Calculated properties

Task: estimate the r²SCAN result for Ba2CaPd3O6 in Fmmm.
Answer: density 6.42 g/cm³, formation energy ΔEcp relative to the most competing phases -11 meV/atom and cohesive energy of the solid 4.84 eV atom⁻¹

In the lab, Mg (P63/mmc) shows a density of 1.74 g/cm³ (cast) and a cohesive energy of 35 kcal/mol (298 K).
Q: What does r²SCAN+rVV10 give for alpha-magnesium (spin-paired calculation)?
A: The density is 1.80 g/cm³, the cohesive energy of the solid is 1.82 eV atom⁻¹ and the density of states at the Fermi energy is 0.364 per eV per atom.

Q: What does r²SCAN give for HeSc32N32 in #215 (spin-paired calculation)?
A: The density is 4.28 g/cm³ and the cohesive energy of the solid is 6.44 eV atom⁻¹.

Task: estimate the r²SCAN result for intermetallic SrIr2Al9 in #141.
Answer: density 5.88 g/cm³, formation energy ΔEcp relative to the most competing phases 22 meV/atom, cohesive energy of the solid 4.61 eV atom⁻¹ and density of states at the Fermi energy 0.46 per eV per atom

Task: estimate the r²SCAN result for CeFeB4 (cerium iron boride) in #55.
Answer: density 6.55 g/cm³, formation energy ΔEcp relative to the most competing phases 47 meV/atom, cohesive energy of the solid 6.07 eV atom⁻¹ and density of states at the Fermi energy 0.48 per eV per atom

Q: What does r²SCAN+rVV10 give for CaMnC (calcium manganese carbide) in #134?
A: The density is 3.43 g/cm³, the formation energy ΔEcp relative to the most competing phases is 210 meV/atom, the cohesive energy of the solid is 4.42 eV atom⁻¹ and the density of states at the Fermi energy is 0.36 per eV per atom.

Task: estimate the r²SCAN result for intermetallic PdAg24Sn7 in #44.
Answer: density 9.88 g/cm³, formation energy ΔEcp relative to the most competing phases 43 meV/atom, cohesive energy of the solid 2.98 eV atom⁻¹ and density of states at the Fermi energy 0.26 per eV per atom

Q: What does r²SCAN+rVV10 give for intermetallic Y3Pd2Ag3 in #63 (spin-paired calculation)?
A: The density is 7.67 g/cm³, the cohesive energy of the solid is 4.42 eV atom⁻¹ and the density of states at the Fermi energy is 0.684 per eV per atom.

Task: estimate the r²SCAN result for B2 TiIr.
Answer: density 13.31 g/cm³, cohesive energy of the solid 6.73 eV atom⁻¹ and density of states at the Fermi energy 0.943 per eV per atom

Q: What does r²SCAN give for Al2ZrO5 (aluminum zirconium oxide) in #63?
A: The density is 4.19 g/cm³, the formation energy ΔEcp relative to the most competing phases is 108 meV/atom and the cohesive energy of the solid is 6.75 eV atom⁻¹.

Q: What does r²SCAN give for Ba3Ti3O8 (barium titanium oxide) in #65?
A: The density is 5.91 g/cm³, the formation energy ΔEcp relative to the most competing phases is 18 meV/atom, the cohesive energy of the solid is 6.31 eV atom⁻¹ and the density of states at the Fermi energy is 0.22 per eV per atom.

Q: What does r²SCANh give for Sn7WO16 (tin tungsten oxide) in #71?
A: The density is 7.37 g/cm³ and the formation energy ΔEcp relative to the most competing phases is 40 meV/atom.

Task: estimate the PBEsol result for LiSr7Al16Si16O64 in #1.
Answer: density 2.95 g/cm³, formation energy ΔEcp relative to the most competing phases 30 meV/atom and density of states at the Fermi energy 0.18 per eV per atom

Task: estimate the r²SCAN result for MgBe2Se3 (magnesium beryllium selenide) in #36.
Answer: density 3.89 g/cm³, formation energy ΔEcp relative to the most competing phases 33 meV/atom and cohesive energy of the solid 3.90 eV atom⁻¹

Task: estimate the PBEsol result for CoNiSi4 (cobalt nickel silicide) in #123.
Answer: density 5.03 g/cm³, formation energy ΔEcp relative to the most competing phases -22 meV/atom and density of states at the Fermi energy 0.18 per eV per atom

Q: What does r²SCAN give for Nb4B3C2 in #63?
A: The density is 7.42 g/cm³, the formation energy ΔEcp relative to the most competing phases is -2 meV/atom, the cohesive energy of the solid is 7.38 eV atom⁻¹ and the density of states at the Fermi energy is 0.18 per eV per atom.